{"compound": "HgZn3S2Se2", "space_group": "Pm, no. 6", "method": "DFT-PBEsol", "remark": "doubtful", "ε(0)": 11.7}
{"compound": "CoPdNi4", "space_group": "P3m1", "system": "+2.4% uniaxial strain along [11-20]", "method": "PET-OMat-S (machine-learned potential)", "volume [Å3/atom]": 11.8}
{"compound": "intermetallic Ti4NiAg", "space_group": "Cmmm, no. 65", "system": "same cell size and shape as Ti4PdAg", "method": "DFT-r2SCAN", "mean distance to the closest neighbouring atom [Å]": 2.813, "mean distance d_avg of the 12 nearest atoms from the Ni site [Å]": 2.855}
{"compound": "HfTiCN", "space_group": "I41md, no. 109", "method": "DFT-PBEsol", "wavenumber of the lowest-lying optical phonon at the Brillouin zone centre (negative if imaginary) [cm-1]": 173.8, "basal-plane ρ_e-ph at 300 K [uOhm cm]": 15.25, "phonon-induced electrical resistivity in the c direction at 300 K [uOhm cm]": 23.14, "electron-phonon mass enhancement parameter λ": 0.442, "average distance an electron travels between collisions at 300 K [nm]": 6.693}
{"compound": "Bi2Ti4O11 (bismuth titanium oxide)", "space_group": "C2/m, no. 12", "method": "DFT-HSE06", "average distance from Bi to its 5 nearest neighbors [Å]": 2.345}
{"compound": "Ag2In", "space_group": "Cmcm", "method": "DFT-PBEsol", "volume [Å3/atom]": 18.3}
{"compound": "CuGeP2", "space_group": "I-42d, no. 122", "method": "r2SCAN+SOC", "volume [Å3/atom]": 18.6}
{"compound": "Cu2CdSnSeSTe2", "space_group": "Cm, no. 8", "method": "DFT-r2SCAN", "cell parameter a [Å]": 8.452, "b-axis lattice constant [Å]": 8.492, "unit-cell edge length c [Å]": 7.228, "mass per unit volume [g/cm3]": 5.697, "mean distance to the closest neighbouring atom [Å]": 2.454, "conventional-cell β [°]": 125.5}
{"compound": "LiHS", "space_group": "Ama2, no. 40", "system": "same cell size and shape as LiHSe", "method": "DFT-HSE06", "calculated E_gap [eV]": 4.59}
{"compound": "K2Ca2AsP", "space_group": "P-4m2", "method": "DFT-PBEsol", "conduction-band effective mass [m_e]": 0.24}
{"compound": "chalcopyrite ZnSiAs2", "space_group": "I-42d, no. 122", "method": "PET-OMAD-S (machine-learned potential)", "volume [Å3/atom]": 21.4}
{"compound": "YInSbAsO8", "space_group": "I-4m2, no. 119", "method": "DFT-HSE06", "calculated lowest direct band-gap energy E_dir [eV]": 3.557}
{"compound": "CdHgZn2Se4 (cadmium mercury zinc selenide)", "space_group": "P-42m, no. 111", "method": "DFT-r2SCAN", "volume [Å3/atom]": 25.8}
{"compound": "Zr3Te2", "space_group": "I4/mmm", "method": "optPBE-vdW", "E_form [eV per atom]": -0.72}
{"compound": "Ta4GaInC2", "space_group": "P-6m2", "system": "on the lattice of Ta4GaAlC2", "method": "r2SCAN+D3(BJ)-ATM+SOC", "DOS within ~0.2 eV of E_F [states/eV per atom]": 0.380}
{"compound": "CdScAu2Si2 (cadmium scandium gold silicide)", "space_group": "P-6m2, no. 187", "method": "SCAN", "DOS within ~0.2 eV of E_F [states/eV per atom]": 0.307}
{"compound": "intermetallic Ta3In", "space_group": "P4/mmm, no. 123", "method": "DFT-PBEsol", "bulk modulus B [GPa]": 170}
{"compound": "Zr2Si (zirconium silicide)", "space_group": "I4/mcm, no. 140", "method": "DFT-r2SCAN", "remark": "without LO-TO splitting", "top zone-centre optical mode [cm-1]": 339}
{"compound": "intermetallic W3Ta8Mo", "space_group": "Immm, no. 71", "method": "AM05", "DOS within ~0.4 eV of E_F [states/eV per atom]": 0.961}
{"compound": "Mg2Ge2P3Sb", "space_group": "C2, no. 5", "method": "DFT (LDA)", "conduction-band effective mass [m_e]": 0.16}
{"compound": "Au2Al2STeSe2", "space_group": "C2, no. 5", "method": "DFT-HSE06", "conduction-band effective mass [m_e]": 0.23}
{"compound": "intermetallic Pd5In", "space_group": "P2/m, no. 10", "method": "DFT-HSE06", "volume [Å3/atom]": 15.6}
{"compound": "Nb2N (niobium nitride)", "space_group": "R-3m, no. 166", "method": "DFT-r2SCAN", "DOS within ~0.2 eV of E_F [states/eV per atom]": 0.668, "average Fermi velocity [10⁵ m/s]": 4.161, "unscreened plasma energy averaged over polarisation directions [eV]": 5.178, "basal-plane Drude plasma energy ħω_p [eV]": 4.908, "Drude plasma frequency for light polarized along c [eV]": 5.679, "directionally averaged resistivity–mean free path product [10⁻¹⁶ Ω m²]": 9.066}
{"compound": "hexagonal La2O3", "space_group": "P-3m1, no. 164", "system": "-3% strain applied along the [11-20] axis", "method": "HSE06+BSE", "remark": "doubtful", "E_B of the lowest-lying direct exciton [eV]": 0.500, "refractive index at λ = 589 nm from the Bethe–Salpeter equation": 2.190, "experimental value": "unstrained La2O3 (P-3m1): refractive index 2.03 (at 589 nm, only one index listed)"}
{"compound": "Sr3Ti2ZrO9 (strontium titanium zirconium oxide)", "space_group": "P-3m1, no. 164", "system": "+1.2% (0001) biaxial strain", "method": "DFT-HSE06", "calculated lowest direct band-gap energy E_dir [eV]": 3.852}
{"compound": "Mg2OS", "space_group": "Pmmn, no. 59", "method": "HISS", "volume [Å3/atom]": 13.7}
{"compound": "BiBr3 (bismuth bromide)", "space_group": "C2/m, no. 12", "method": "GW (G0W0 from HSE06)", "calculated lowest direct band-gap energy E_dir [eV]": 4.216}
{"compound": "ScAlPAs", "space_group": "R3m, no. 160", "system": "-0.5% (11-20) biaxial strain", "method": "DFT-HSE06", "calculated E_gap [eV]": 1.56}
{"compound": "TiGe2O6", "space_group": "P-31m, no. 162", "method": "DFT-PBEsol", "hole conductivity effective mass (directional harmonic mean) [m_e]": 1.026, "isotropic shear modulus μ (Hill approximation) [GPa]": 138.2, "modulus of elasticity (Hill average) [GPa]": 346.6, "stiffness matrix element C11 [GPa]": 431.4, "stiffness matrix element C12 [GPa]": 170.1}
{"compound": "SnGe4 (tin germanide)", "space_group": "Imma, no. 74", "system": "-1.2% (100) biaxial strain", "method": "PET-OMat-S (machine-learned potential)", "volume [Å3/atom]": 25.9}
{"compound": "TeSe3O12", "space_group": "P2, no. 3", "method": "DFT-PBEsol", "remark": "doubtful", "ε(0)": 14.1}
{"compound": "MgYZnGe2 (magnesium yttrium zinc germanide)", "space_group": "P3m1, no. 156", "method": "MS-B86bl", "calculated E_gap [eV]": 0.00}